GeSc2Te4, 2D form | HSE06 hybrid DFT | ionization energy 5.50 eV
W2MoS3Se3, 2D form, in-plane uniaxial ε = +2.4%, ⊥ shortest lattice translation | DFT (PBE) (remark: doubtful) | ionization energy 5.34 eV
AlN, sheet | DFT (PBE) | ionization energy 5.32 eV
ordered MoS1.5Se0.5, 2D form | DFT (PBE) (remark: doubtful) | ionization energy 6.00 eV
WTe2, 2D form, in-plane uniaxial ε = +0.8%, ⊥ shortest lattice translation | r2SCAN meta-GGA | ionization energy 4.82 eV
HfNI, 2D form, in-plane εxx = εyy = +2% | HSEsol | ionization energy 5.89 eV
ordered TiSe1.5S0.5, 2D form | PBE+rVV10L | ionization energy 6.13 eV
ZrS2, 2D form | HSEsol | ionization energy 6.96 eV
NiBr2, sheet | DFT (PBEsol) | ionization energy 5.75 eV
TiSn2Se6, 2D form | LAK (remark: doubtful: the result may owe much to the strain of another method's geometry) | ionization energy 5.88 eV
WS2, 2D form, εyy = +2%, other strain components zero, y in-plane and ⊥ shortest lattice vector | r2SCAN meta-GGA | ionization energy 5.84 eV
Hf3SnS8, 2D form, lattice fixed to that of SnPt3S8 | DFT (PBE) | ionization energy 6.52 eV